Calculated properties

crystal; symmetry; functional; atomic volume [Å^3/atom]
CO14; R-3m; r2SCAN+rVV10+SOC; 12.1